r2SCAN meta-GGA predicts that CoFe₆Ge [R3̄m] has a bulk modulus of 169 GPa.

r2SCAN meta-GGA predicts that ScIr2Ga7 [I4/mmm] has a formation energy of -0.50 eV/atom.